Simulation summary

optB88-vdW gives IrNiSi₂ (Pmm2, no. 25) an electronic DOS in a window of about ±0.2 eV centered on the Fermi energy of 0.300 states/eV per atom and an average Fermi velocity of 5.321 10⁵ m/s.

r2SCAN-L gives Ta4Zr2C3 (P3m1) an electronic DOS in a window of about ±0.2 eV centered on the Fermi energy of 0.727 states/eV per atom.

DFT-HSE06 gives Y₂NiSi (Amm2, no. 38) (cell parameters taken from Y₂IrSi) an electronic DOS in a window of about ±0.2 eV centered on the Fermi energy of 0.798 states/eV per atom and an average Fermi velocity of 2.656 10⁵ m/s.

DFT-PBEsol gives Ti2SnN (P63/mmc) an electronic DOS in a window of about ±0.2 eV centered on the Fermi energy of 0.730 states/eV per atom, a VRH shear modulus G of 80.67 GPa, a VRH-averaged elastic modulus E of 204.4 GPa, a stiffness matrix element C11 of 229.9 GPa, a stiffness matrix element C12 of 70.89 GPa and a stiffness matrix element C13 of 115.6 GPa.

DFT-HSE06 predicts that NbTi3C2N2 (I4/mmm) has an electronic DOS in a window of about ±0.2 eV centered on the Fermi energy of 0.269 states/eV per atom.

DFT-r2SCAN gives Hf₂MnFeRu₄ (I4/mmm, no. 139) an electronic DOS in a window of about ±0.2 eV centered on the Fermi energy of 0.538 states/eV per atom, a spin polarization ratio near the Fermi energy of 65.62 % and a maximum local spin moment of 3.735 μB.

DFT-PBEsol predicts that CaGa₂Si₂ (P6₃/mmc, no. 194) (remark: doubtful) has an electronic DOS in a window of about ±0.2 eV centered on the Fermi energy of 0.400 states/eV per atom.

PBEsol+SOC gives VNi₂ (Cmcm, no. 63) an electronic DOS in a window of about ±0.2 eV centered on the Fermi energy of 0.867 states/eV per atom, a maximum local spin moment of 0.384 μB and a maximum absolute local orbital moment of 0.001 μB.

PBEsol+SOC gives TiNbCo6 (P4/mmm) an electronic DOS in a window of about ±0.2 eV centered on the Fermi energy of 1.177 states/eV per atom, a maximum local spin moment of 1.222 μB and a maximum absolute local orbital moment of 0.060 μB.

r2SCAN+SOC predicts that Au4SnIn (Cmmm) has an electronic DOS in a window of about ±0.2 eV centered on the Fermi energy of 0.323 states/eV per atom.

DFT (LDA) gives gamma titanium monoaluminide an electronic DOS in a window of about ±0.2 eV centered on the Fermi energy of 1.244 states/eV per atom and an average Fermi velocity of 2.908 10⁵ m/s.

BLYP predicts that Zr2NiSn (P21/m) has an electronic DOS in a window of about ±0.2 eV centered on the Fermi energy of 1.026 states/eV per atom.